Computed values

With r2SCAN+U, we obtain for Rb₂NaNpF₆ (C2/m, #12) a convex hull distance ΔE_hull of 59 meV per atom and a density of 4.89 g cm⁻³.